DFT results

Li3PaNp2Te6 [C2/m], Np-237 Moessbauer spectrometry by r²SCAN+rVV10 → Np isomer shift relative to NpAl2 24 mm/s
InIrO4 [I4_1md] by r²SCAN → logarithmic volume derivative of the magnetic moment 1.84, B 205 GPa
LiHgO [C2/m] by r²SCAN+rVV10 shifted to the HSE06 gap → computed absorption onset energy minus bandgap 0.33 eV, direct optical absorption onset E_onset at 10 μm⁻¹ 2.73 eV, direct-transition absorption coefficient α(589 nm) 0.00 per μm, photovoltaic efficiency limit of a 0.5 μm film from direct optical transitions 8.7 %
CoNiCuAl [F-43m] by r²SCAN → modulus of rigidity 74.0 GPa, Young modulus 193 GPa, Poisson coefficient 0.30, crystallographic density Dx 7.53 g/cm³, B 164 GPa, universal anisotropic index 4.2
LaRu4Bi12 [Im-3] by r²SCAN+rVV10 → nearest-neighbour bond length d(Ru–Bi) 2.70 angstrom, nearest-neighbour bond length d(La–Bi) 3.60 angstrom
Na2CoMn2S6 [C2/m] by r²SCAN → average Bader charge of Na 0.86 e, average Bader charge of Co 0.87 e, average Bader charge of Mn 1.36 e, average Bader charge of S -0.88 e
Zr2Cr3Mn [C2/m] by r²SCAN → Curie temp. 1230 K, mean-field transition temperature TMF 2200 K, Weiss constant θ -1880 K, energy width of the spin-wave spectrum 645 meV
C8H6O6Pb [P-1] by r²SCAN+rVV10 → nearest-neighbour bond length d(H–O) 0.98 angstrom, nearest-neighbour bond length d(H–C) 1.08 angstrom, nearest-neighbour bond length d(C–O) 1.25 angstrom, minimum C–C interatomic distance 1.39 angstrom, nearest-neighbour bond length d(Pb–O) 2.45 angstrom
β-TlInS2 by r²SCAN+rVV10 shifted to the HSE06 gap → computed absorption onset energy minus bandgap 0.13 eV, direct optical absorption onset E_onset at 10 μm⁻¹ 3.20 eV, direct-transition absorption coefficient α(589 nm) 0.00 per μm, photovoltaic efficiency limit of a 0.5 μm film from direct optical transitions 15.2 %
Mg3Ag12Al [P4/mmm] by r²SCAN → interband imaginary permittivity ε″ at 0.5 eV 52, interband imaginary permittivity ε″ at 0.75 eV 18, interband imaginary permittivity ε″ at 1 eV 7.1, interband imaginary permittivity ε″ at 1.25 eV 3.1, interband imaginary permittivity ε″ at 1.5 eV 2.0, interband imaginary permittivity ε″ at 2 eV 1.0
Pb2ZnF6 [P4_2/ncm] by r²SCAN → energy separation between the two highest valence bands 0.00 eV
CoRh5Ir4 [P4/mmm] by r²SCAN → electron occupation of the 3d subshell per cobalt atom 7.6, occupied Co 3d band centre relative to EF -2.98 eV, electron occupation of the 4d subshell per rhodium atom 8.2, occupied Rh 4d band centre relative to EF -3.33 eV, electron occupation of the 5d subshell per iridium atom 7.8, occupied Ir 5d band centre relative to EF -3.70 eV
La3CuIn3Ge2 [P-62m] by r²SCAN → La 5d PDOS at EF (states/eV/La atom) 0.82, La 4f PDOS at EF (states/eV/La atom) 0.086, Cu 3d PDOS at EF (states/eV/Cu atom) 0.22, In 5s PDOS at EF (states/eV/In atom) 0.081, In 5p PDOS at EF (states/eV/In atom) 0.30, Ge 4s PDOS at EF (states/eV/Ge atom) 0.024
triclinic H3BO3 [P-1] by r²SCAN+rVV10 → energy separation between the two highest valence bands 0.00 eV
La4Pd12Al [Im-3m] by r²SCAN → stiffness coefficient c11 164 GPa, stiffness coefficient c12 98.0 GPa, stiffness coefficient c44 23.1 GPa
Co2TaTe6 [C2/m] by r²SCAN+rVV10 → net magnetic moment μ 0.00 Bohr magnetons per atom